DFT results

cubic ZrN / PW91 / density of states within about 0.2 eV of the Fermi level 0.328 states/eV per atom / mean Fermi velocity 10.30 10⁵ m/s
B-Ta2O5, V_O^{×} defect (site 3 of 3), 28-atom supercell, Ta-rich conditions / r2SCAN meta-GGA / formation energy 2.41 eV
CaCl2 (space group Fm-3m) / DFT (PBE) / calculated smallest direct gap 4.863 eV; vs lab value: CaCl2 (Pnnm): band gap = 10.5 eV (single crystal, XPS and quantum yield)
wurtzite CdSe (space group P63mc, hexagonal), (11-20) facet, 10.8-Å-thick slab / r²SCAN+D3(BJ) / calculated band gap 1.87 eV; vs lab value: bulk CdSe (P63mc): band gap = 1.7 eV (bulk)